Calculated properties

With r2SCAN+rVV10, we obtain for a free-standing (101) film of 8 cation layers cut from polar orthorhombic (Pca21) HfO2 (polar axis c, in-plane lattice relaxed, with areas as cut, with 1 × (OH⁻ added on the positive face and H⁺ added on the negative face) per 36 Å² cell) (remark: not checked against measurements) a layer-resolved ECoN, cation layer 7 from the positive (P+) polar surface of 6.3 and a layer-resolved ECoN, cation layer 8 from the positive (P+) polar surface of 5.2.

With r2SCAN+rVV10, we obtain for a freestanding (011)-oriented antipolar Pbca Hf₀.₅Zr₀.₅O₂ thin film with a thickness of 8 cation layers (indexed with a = 10.0 Å, b = 5.2 Å, c = 5.1 Å, alternating Hf/Zr layers, no adsorbates) (remark: not checked against measurements) an effective CN in cation plane 7, counted from the surface of higher vacuum energy of 6.3 and an effective CN in cation plane 8, counted from the surface of higher vacuum energy of 4.7.

With r2SCAN+rVV10, we obtain for a free-standing (001) film of 12 cation layers cut from polar orthorhombic (Pca21) ZrO2 (polar axis c, 1×2 cell, with 1 × (O²⁻ added on the positive face and O²⁻ taken off on the negative face) per 53 Å² cell) (remark: not checked against measurements) a layer-resolved ECoN, cation layer 7 from the positive (P+) polar surface of 6.8, a layer-resolved ECoN, cation layer 8 from the positive (P+) polar surface of 6.8, a layer-resolved ECoN, cation layer 9 from the positive (P+) polar surface of 6.8, a layer-resolved ECoN, cation layer 10 from the positive (P+) polar surface of 6.7, a layer-resolved ECoN, cation layer 11 from the positive (P+) polar surface of 6.4 and a layer-resolved ECoN, cation layer 12 from the positive (P+) polar surface of 5.1.